* NaGaGeO4 (Pnma), carriers: electrons: hybrid DFT (HSE06) me* (HSE06, lightest direction) 0.28 mₑ, HSE06 electron effective mass along the heaviest direction 0.39 mₑ, density of states effective mass for electrons mde with the HSE06 hybrid functional 0.33 mₑ, assured electron density-of-states effective mass (HSE06) 0.33 mₑ, HSE06 Fermi surface complexity factor for electrons 1, assured electron complexity factor (HSE06) 1
* ordered Hg0.2Zn0.8Te (P21), carriers: both: hybrid DFT (HSE06) me* (HSE06, lightest direction) 0.10 mₑ, HSE06 electron effective mass along the heaviest direction 0.12 mₑ, assured electron density-of-states effective mass (HSE06) 0.11 mₑ, HSE06 Fermi surface complexity factor for electrons 0.9, assured electron complexity factor (HSE06) 0.9, minimum vertical separation between the two lowest conduction bands near the CBM (HSE06) 0.24 eV